{"formula": "Sr8Sb5S", "sg": "I-4", "case": "neutral Sb vacancy defect (Vac_Sb) (site 1 of 2), 28 atoms per supercell, pure elements as reference", "xc": "HSE06", "remark": "doubtful: it includes the strain energy of another functional's geometry", "ΔEf [eV]": 1.12}
{"formula": "Sr2Pt3PdAl4", "sg": "P-4m2", "case": "neutral Pt-on-Al antisite (site 2 of 3), 30-atom cell, from the pure elements", "xc": "MACE-MPA-0 (machine-learned potential)", "ΔEf [eV]": 0.76}